Calculated properties

According to DFT (PBEsol), the (010) surface of PbSnSTe (P21/m) (8.6 Å film) (remark: doubtful: this method may have relaxed the cell to another structure than the given one) has a VBM depth below vacuum of 4.52 eV. At the MACE-MPA-0 (machine-learned potential) level, CSScY (R3m, rhombohedral) shows a C44 of 93.01 GPa, a Poisson's ratio from the Hill-averaged bulk and shear moduli of 0.215, a longitudinal wave speed cL in a polycrystal of 7.143 km/s, a speed of sound (shear waves, polycrystal) of 4.302 km/s and a Debye temperature ΘD from the average sound velocity of 549.7 K. At the DFT (PBEsol) level, niobium substituting for tin in CaLa2O6Sn (R-3, rhombohedral) (1 in 4) shows a net spin magnetic moment per cell of 1 μ_B and a largest atomic spin magnetic moment of 0.331 μ_B. According to hybrid DFT (HSE06), the (11-20) surface of BaNiGa2 (R-3m) (4.1 Å film) has a vacuum work function of 2.99 eV.